| crystal | symmetry | system | method | remark | result |
|---|---|---|---|---|---|
| Sb2Te3 | - | two-dimensional structure, -3% biaxial strain in its plane | DFT (PBE) | - | E_strain 14.85 meV per atom; average in-plane stress σ_2D (+ tensile, − compressive) -2.592 N/m |
| bcc Fe | - | +2.4% uniaxial strain along [001] | EAM (force field) | - | E_strain 2.966 meV per atom; tension-positive uniaxial stress 3.546 GPa |
| BiSbS3 | - | two-dimensional structure, -1.5% uniaxial strain in its plane, at right angles to a shortest lattice vector | DFT (LDA) | - | E_strain 1.423 meV per atom; σ_2D (uniaxial, tensile positive) -1.154 N/m |
| MoSSe | P3m1 | +1.5% biaxial strain in the (0001) plane | GFN1-xTB (tight binding) | doubtful: it relaxed to a cell whose proportions differ from the given one's by over 8% | E_strain 4.425 meV per atom; mean in-plane normal stress in the tension-positive convention 2.414 GPa |
| Au5Sn | R32 | +1.6% biaxial strain in the (10-10) plane, other dimensions held | DFT (LDA) | doubtful | E_strain 10.36 meV per atom |
| tetragonal ordered Li3OCl0.5Br0.5 | P4/mmm | +2.4% uniaxial strain along [001] | MACE-MPA-0 (machine-learned potential) | - | E_strain 1.603 meV per atom; tension-positive uniaxial stress 1.674 GPa |
| trigonal H2CdO2 | P-3m1 | -1% uniaxial strain along [0001] | MACE-MPA-0+D3(BJ) (machine-learned potential) | - | E_strain 0.165 meV per atom; tension-positive uniaxial stress -0.534 GPa |
| NiAs-type MoN | P63/mmc | +2% uniaxial strain along [1-100], other dimensions held | DFT (PBE) | - | E_strain 6.517 meV per atom; tension-positive uniaxial stress 10.71 GPa |